Computed values

[r²SCAN+rVV10] Si(100)-(2×1), with one OH and one H on each dimer, and every OH on the same side of the row, tetrakis(dimethylamido)hafnium adsorbed on a full inhibitor layer of (dimethylamino)trimethylsilane (bound by SiMe3(NMe2) + H* → SiC3H9* + C2H7N; 3.4 per nm²), 1.18 nm² cell: shortest distance from the molecule's Hf to an inhibitor's H = 3.31 Å, height of the precursor's Hf above the undisturbed layer's top heavy atom = 3.8 Å
[r²SCAN+rVV10] bare W(110) surface, tetrakis(dimethylamido)hafnium adsorbed on a full inhibitor layer of imidazole (bound by imidazole → C3H3N2* + ½ H2; 6.1 per nm²), 1.48 nm² surface unit cell: shortest distance from the molecule's Hf to an inhibitor's H = 3.21 Å, height of the precursor's Hf above the undisturbed layer's top heavy atom = 3.8 Å, net Bader charge of the adsorbed molecule = -0.01 e
[r²SCAN+rVV10] a-SiO2 with a surface OH coverage of 4.1 per nm², HfCl4 adsorbed on a full inhibitor layer of octylphosphonic acid (bound by OctPO3H2 + OH* → PC8H18O3* + H2O; 4.1 per nm²), 1.45 nm² surface unit cell (remark: one patch of a glass that a learned potential made; the slab has a lower form): shortest distance from the molecule's Hf to an inhibitor's H = 3.37 Å, height of the precursor's Hf above the undisturbed layer's top heavy atom = 0.6 Å, net Bader charge of the adsorbed molecule = 0.01 e
[r²SCAN+rVV10] clean (111) face of CoSi2 exposing a Si-Co-Si triple layer, tetrakis(dimethylamido)hafnium adsorbed on a full inhibitor layer of (dimethylamino)trimethylsilane (bound by SiMe3(NMe2) → SiC5H14N* + H*; 2.7 per nm²), 1.10 nm² surface unit cell: shortest distance from the molecule's Hf to an inhibitor's H = 3.04 Å, height of the precursor's Hf above the undisturbed layer's top heavy atom = 2.7 Å, net Bader charge of the adsorbed molecule = 0.01 e